[PBEsol] RuRh2CoAl4 (space group P4mm): unit cell dimension a = 2.945 Å, cell length c = 11.71 Å, theoretical density = 7.744 g/cm^3, mean nearest-neighbor separation = 2.527 Å, mean bond length at the Co site for 8-fold coordination = 2.498 Å
[revPBE] double perovskite Ba2LiOsO6, W substitutional on Os (WOs), 1 in 4 (remark: doubtful: it includes the strain energy of another functional's geometry): ΔE_sub = -4.53 eV
[LDA] ordered CoGe0.5Si0.5 (1 0 0) surface (space group P2_1, monoclinic), 9.1 Å film: workfunction = 4.81 eV
[AM05] C11b WSi2 (1 1 0) surface, 11.3 Å film (remark: doubtful: it includes the strain energy of another functional's geometry): surface energy per unit area = 2.57 J/m^2
[PBE] Zn3SSe2 (space group P63mc), (10-10) surface, 10.3 Å film: ionization potential = 5.69 eV
[PET-OMat-S (machine-learned potential)] CuCoMnNi (space group P4mm, tetragonal): V/N = 11.5 Å³ per atom
[r2SCAN] Cu2NiSn (0 1 0) surface (space group P2_1/m, monoclinic), 8.6 Å film: workfunction = 4.66 eV
[LDA] ordered Ga0.6Al0.4As (space group Cm, monoclinic): mean bond length at the As site for 4-fold coordination = 2.436 Å
[PBEsol] TiTaAl4 (space group Amm2), (010) surface, 5.8 Å film: surface energy per unit area = 1.97 J/m^2
[PBEsol] ordered Sn1.5Ge1.5P4 (space group P-6, hexagonal): V/N = 25.7 Å³ per atom
[PET-MAD-S 1.6 (machine-learned potential)] CdHgZn2S4 (space group P3m1, trigonal), neutral missing Hg atom (VHg), 32-atom cell, from the pure elements: defect formation energy = 2.45 eV
[PBE+D4] theta-Al2O3, N substitutional on O (NO) (site 2 of 3), 5.56% N: cell spin magnetic moment = 1 μ_B, maximum spin magnetic moment on a single atom = 0.886 μ_B
[PET-OMat-S (machine-learned potential)] Li2AuP (0001) surface (space group P6_3/mmc, hexagonal), 15.6 Å film: surface energy per unit area = 0.38 J/m^2
[PBE+D3(BJ)] W4MoS5Se5 (space group Cm, monoclinic): unit cell dimension a = 12.59 Å, cell length b = 3.221 Å, cell length c = 14.45 Å
[r2SCAN] TiRuSi (space group Pnma, orthorhombic): DOS near E_F (about ±0.4 eV) = 0.473 states/eV per atom
[LAK] CaGaGeH (11-20) surface (space group P3m1, trigonal), 8.3 Å film (remark: doubtful: it includes the strain energy of another functional's geometry): surface energy per unit area = 0.73 J/m^2
[PBE] inverse Heusler Fe2NiSi (1 1 0) surface, 7.9 Å film (remark: doubtful: it includes the strain energy of another functional's geometry): surface energy per unit area = 1.98 J/m^2
[PBE+D3(BJ)] MoSeTe (space group P6_3mc, hexagonal): V/N = 21.8 Å³ per atom
[PBEsol] InGa2Al2As5 (space group R3m, rhombohedral): G_VRH = 36.98 GPa, Young's modulus E in the Hill approximation = 93.36 GPa, elastic stiffness constant C11 = 120.9 GPa, elastic stiffness constant C12 = 40.47 GPa, elastic stiffness constant C13 = 33.71 GPa
[PBE] In2Ga3AlSb6 (space group P3m1), neutral In vacancy (site 1 of 2), 36-atom cell (remark: doubtful: the moment doesn't fit the electron count, so bands are partly filled on this k-mesh): cell spin magnetic moment = 0.527 μ_B, maximum spin magnetic moment on a single atom = 0.053 μ_B
[PBEsol] V2NbTa2C5 (space group Immm), (001) surface, 7.7 Å film: DOS near E_F (about ±0.2 eV) = 0.520 states/eV per atom
[PBE+D3(BJ)] GeSi2N4 (space group Pm, monoclinic), C substitutional on N (CN) (site 6 of 8), 1 in 16: cell spin magnetic moment = 1 μ_B, maximum spin magnetic moment on a single atom = 0.225 μ_B
[PBE] Cu2HfP2 (space group P-3m1) (remark: doubtful: it includes the strain energy of another functional's geometry): formation energy per atom = -0.61 eV per atom
[PBE] rock-salt NaCl (space group Fm-3m), (110) surface, 4.0 Å film: mean nearest-neighbor separation = 2.650 Å, film thickness t from the outermost nuclear positions = 2.080 Å, minimum distance between any two atoms = 2.650 Å